{"formula": "initially uncovered monoclinic-phase ZrO2 (-111) facet following adsorption of 0.8 HCl per square nanometre", "case": "periodic surface cell, 1.33 nm² in area", "xc": "r2SCAN+rVV10", "remark": "from a provisional projection", "ICOHP(H-O), mean for added H bonded to 1 O [eV]": -9.26, "ICOBI-derived mean bond order of H–O bonds formed by added H having 1 O in the first coordination shell": 0.78}
{"formula": "hydroxylated monoclinic HfO2(001), with 7.6 bridging OH per nm², after adsorbing 7.6 HF per nm²", "case": "1.05 nm² cell", "xc": "r2SCAN+rVV10", "remark": "a rebuilt layer, which a real surface needn't reach; from a provisional projection", "ICOHP(H-O), mean for added H bonded to 1 O [eV]": -9.17, "ICOBI-derived mean bond order of H–O bonds formed by added H having 1 O in the first coordination shell": 0.74}
{"formula": "F-capped α-cristobalite SiO2 (101) facet (4.9 F per nm² before adsorption) loaded with 4.9 adsorbed HF per nm²", "case": "periodic surface cell, 1.63 nm² in area", "xc": "r2SCAN+rVV10", "remark": "a rebuilt layer, which a real surface needn't reach; from a provisional projection", "ICOHP(H-O), mean for added H bonded to 1 O [eV]": -9.13, "ICOBI-derived mean bond order of H–O bonds formed by added H having 1 O in the first coordination shell": 0.75}
{"formula": "F-terminated bixbyite In2O3(111) (fluorinated, 3.4 bridging F nm⁻²) with an additional 3.4 HF nm⁻² adsorbed", "case": "periodic surface cell, 1.78 nm² in area", "xc": "r2SCAN+rVV10", "remark": "a rebuilt layer, which a real surface needn't reach; from a provisional projection", "ICOHP(H-O), mean for added H bonded to 1 O [eV]": -9.19, "ICOBI-derived mean bond order of H–O bonds formed by added H having 1 O in the first coordination shell": 0.76}